Calculated properties

Formula	Space group	Functional	Result
Cu2ScGaS4	I-4	DFT-LDA	formation energy -1.0 eV/atom
Ga3AlN2Sb2	Cmm2	HISS	density of states within about 0.4 eV of the Fermi level 0.181 states/eV per atom